Computed values

SrGe2I6 (space group C2/m, monoclinic) (-1% (001) biaxial strain) was studied in r2SCAN+rVV10, where its electron effective mass m* equals 0.46 m₀.

CsGeO6Br (space group P312, trigonal) was studied in r²SCAN (remark: doubtful: two programs disagree under PBEsol), where its electron effective mass m* equals 0.75 m₀.

LuY2Mg3N3O3 (space group C2/m, monoclinic) (in the Mg3LuSc2N3O3 lattice) was studied in HISS, where its electron effective mass m* equals 0.27 m₀.

SnPt4S10 (space group C2/m) (at 1.5 GPa) was studied in rev-vdW-DF2, where its electron effective mass m* equals 0.37 m₀.

Within HSE06+D3(BJ), PoSe2 (space group C2/m, monoclinic) (remark: doubtful) is found to have an electron effective mass m* of 0.11 m₀.

CdI2-type SiS2 (space group P-3m1, trigonal) was studied in vdW-DF2, where its electron effective mass m* equals 0.41 m₀.

Ba2TiSnO6 (space group P4/mmm) (+1.8% shear strain between [001] and [110]) was studied in r²SCAN, where its electron effective mass m* equals 0.39 m₀.

C16H12O2 (space group P21/c, monoclinic) was studied in HSE06+D3 (remark: doubtful), where its electron effective mass m* equals 4.15 m₀.

MgZnO2 (space group P3m1) (+3% uniaxial strain along [11-20]) was studied in PBEsol, where its electron effective mass m* equals 0.24 m₀.

Within r²SCAN, Al5InAs3P3 (space group P3m1, trigonal) (uniaxially strained by -1.5% along [11-20]) is found to have an electron effective mass m* of 0.33 m₀.

Within HSE06, As2O3 (space group P-421c, tetragonal) is found to have an electron effective mass m* of 0.67 m₀.

Zn5MgS4Se2 (space group P3m1, trigonal) was studied in BLYP, where its electron effective mass m* equals 0.16 m₀.